Calculated properties

Q: What does r2SCAN-D4//ωB97X-D3(BJ) give for the gas-phase dissociation GaH2(OMe) → GaH(OMe) + H (remark: not checked against measurements)?
A: The bond dissociation energy at 0 K is 3.23 eV.

Task: estimate the r2SCAN-D4//ωB97X-D3(BJ) result for the gas-phase dissociation C2H5F → CH2FCH2 + H (parent molecule: fluoroethane) (remark: not checked against measurements).
Answer: bond dissociation energy at 0 K 4.13 eV

Q: What does CCSD(T)//ωB97X-D3(BJ) give for the gas-phase dissociation NC4H8 → C4H7N (SMILES C1=NCCC1) + H (parent molecule: the neutral radical of the pyrrolidino ligand) (remark: not checked against measurements)?
A: The bond dissociation energy at 0 K is 1.22 eV.

Task: estimate the PBE0-D3(BJ)//ωB97X-D3(BJ) result for the gas-phase dissociation IrCp(C2H4)(CO) → IrCp(C2H4) + CO (remark: not checked against measurements).
Answer: bond dissociation energy at 0 K 2.81 eV

Q: What does r2SCAN-D4//ωB97X-D3(BJ) give for the gas-phase dissociation SiMe3Et → SiMe2Et + CH3 (remark: not checked against measurements)?
A: The bond dissociation energy at 0 K is 3.62 eV.

Q: What does PBE0-D3(BJ)//ωB97X-D3(BJ) give for the gas-phase dissociation MoCpH(CO)2 → MoCpH(CO) + CO (remark: not checked against measurements; a ground state's spin is unsure)?
A: The bond dissociation energy at 0 K is 2.25 eV.

Q: What does PBE0-D3(BJ)//ωB97X-D3(BJ) give for the gas-phase dissociation GeMe2Cl2 → GeMeCl2 + CH3 (remark: not checked against measurements)?
A: The bond dissociation energy at 0 K is 3.28 eV.

Task: estimate the r2SCAN-D4//ωB97X-D3(BJ) result for the gas-phase dissociation MoCl4(NCMe) → MoCl3(NCMe) + Cl (NCMe: acetonitrile) (remark: not checked against measurements).
Answer: bond dissociation energy at 0 K 3.60 eV

Task: estimate the B2GP-PLYP-D3(BJ)//ωB97X-D3(BJ) result for the gas-phase dissociation V(iPr)Cl3 → VCl3 + iPr (remark: not checked against measurements; spin-contaminated).
Answer: bond dissociation energy at 0 K 1.54 eV

Q: What does r2SCAN-D4//ωB97X-D3(BJ) give for the gas-phase dissociation SiCl(OH)3 → Si(OH)3 + Cl (remark: not checked against measurements)?
A: The bond dissociation energy at 0 K is 4.95 eV.

Q: What does PBE0-D3(BJ)//ωB97X-D3(BJ) give for the gas-phase dissociation GeHEt3 → GeHEt2 + C2H5 (remark: not checked against measurements)?
A: The bond dissociation energy at 0 K is 3.11 eV.

Q: What does B2GP-PLYP-D3(BJ)//ωB97X-D3(BJ) give for the gas-phase dissociation Se(vinyl)Cl → SeCl + C2H3 (remark: not checked against measurements)?
A: The bond dissociation energy at 0 K is 3.03 eV.

Task: estimate the CCSD(T)//ωB97X-D3(BJ) result for the splitting of a free TaF₂Cl₂ molecule into neutral TaFCl₂ and F fragments (remark: not checked against measurements; a ground state's spin is unsure).
Answer: bond dissociation energy at 0 K 5.78 eV

Task: estimate the r2SCAN-D4//ωB97X-D3(BJ) result for cleavage of the ZrCl–NH₂ bond in gas-phase ZrCl(NH₂) (remark: not checked against measurements; a ground state's spin is unsure).
Answer: bond dissociation energy at 0 K 4.27 eV

Q: What does B2GP-PLYP-D3(BJ)//ωB97X-D3(BJ) give for the splitting of a free Si₃Cl₈ molecule into neutral SiCl₃SiCl₂SiCl₂ and Cl fragments (parent molecule: octachlorotrisilane) (remark: not checked against measurements)?
A: The bond dissociation energy at 0 K is 4.49 eV.

Q: What does B2GP-PLYP-D3(BJ)//ωB97X-D3(BJ) give for the gas-phase dissociation SiMe2(NEt2) → SiMe2 + NEt2 (remark: not checked against measurements)?
A: The bond dissociation energy at 0 K is 2.94 eV.

Task: estimate the PBE0-D3(BJ)//ωB97X-D3(BJ) result for the splitting of a free SnH₂F molecule into neutral SnHF and H fragments (remark: not checked against measurements).
Answer: bond dissociation energy at 0 K 1.53 eV

Q: What does ωB97M-V//ωB97X-D3(BJ) give for the splitting of a free HOI molecule into neutral OH and I fragments (remark: not checked against measurements)?
A: The bond dissociation energy at 0 K is 1.93 eV.

Task: estimate the B2GP-PLYP-D3(BJ)//ωB97X-D3(BJ) result for the gas-phase dissociation LaCl2(NEtMe) → LaCl2 + NEtMe (remark: not checked against measurements).
Answer: bond dissociation energy at 0 K 3.80 eV

Task: estimate the B2GP-PLYP-D3(BJ)//ωB97X-D3(BJ) result for cleavage of the BCl₂–CF₃ bond in gas-phase B(CF₃)Cl₂ (remark: not checked against measurements).
Answer: bond dissociation energy at 0 K 4.20 eV

Q: What does B2GP-PLYP-D3(BJ)//ωB97X-D3(BJ) give for the splitting of a free CFCl₃ molecule into neutral CCl₃ and F fragments (remark: not checked against measurements)?
A: The bond dissociation energy at 0 K is 4.38 eV.

Task: estimate the PBE0-D3(BJ)//ωB97X-D3(BJ) result for the splitting of a free Ga(O)H molecule into neutral GaO and H fragments (remark: not checked against measurements).
Answer: bond dissociation energy at 0 K 2.85 eV

Task: estimate the r2SCAN-D4//ωB97X-D3(BJ) result for the splitting of a free SiCl₂(NiPr₂) molecule into neutral SiCl(NiPr₂) and Cl fragments (remark: not checked against measurements).
Answer: bond dissociation energy at 0 K 2.99 eV

Task: estimate the B2GP-PLYP-D3(BJ)//ωB97X-D3(BJ) result for the gas-phase dissociation Ti(NEtMe)2 → Ti(NEtMe) + NEtMe (remark: not checked against measurements; a ground state's spin is unsure).
Answer: bond dissociation energy at 0 K 3.65 eV

Q: What does B2GP-PLYP-D3(BJ)//ωB97X-D3(BJ) give for cleavage of the Al(SiH₃)–SiH₃ bond in gas-phase Al(SiH₃)₂ (remark: not checked against measurements)?
A: The bond dissociation energy at 0 K is 1.68 eV.

Task: estimate the CCSD(T)//ωB97X-D3(BJ) result for the gas-phase dissociation BEtCl2 → BCl2 + C2H5 (remark: not checked against measurements).
Answer: bond dissociation energy at 0 K 4.38 eV

Q: What does B2GP-PLYP-D3(BJ)//ωB97X-D3(BJ) give for the gas-phase dissociation n-C3F7 → CF3CF2CF + F (parent molecule: heptafluoropropyl radical) (remark: not checked against measurements)?
A: The bond dissociation energy at 0 K is 4.82 eV.

Q: What does B2GP-PLYP-D3(BJ)//ωB97X-D3(BJ) give for the gas-phase dissociation SiH3(CH2Ph) → SiH2(CH2Ph) + H (remark: not checked against measurements)?
A: The bond dissociation energy at 0 K is 3.83 eV.

Task: estimate the ωB97M-V//ωB97X-D3(BJ) result for cleavage of the CF₃–CHF bond in gas-phase CF₃CHF (parent molecule: 1,2,2,2-tetrafluoroethyl radical) (remark: not checked against measurements).
Answer: bond dissociation energy at 0 K 3.88 eV

Task: estimate the r2SCAN-D4//ωB97X-D3(BJ) result for the splitting of a free PF₂Br molecule into neutral PFBr and F fragments (remark: not checked against measurements).
Answer: bond dissociation energy at 0 K 5.16 eV

Task: estimate the ωB97M-V//ωB97X-D3(BJ) result for the gas-phase dissociation SeBr4 → SeBr3 + Br (remark: not checked against measurements).
Answer: bond dissociation energy at 0 K 1.09 eV

Task: estimate the B2GP-PLYP-D3(BJ)//ωB97X-D3(BJ) result for the gas-phase dissociation SnH3(NHtBu) → SnH3 + NHtBu (remark: not checked against measurements).
Answer: bond dissociation energy at 0 K 2.93 eV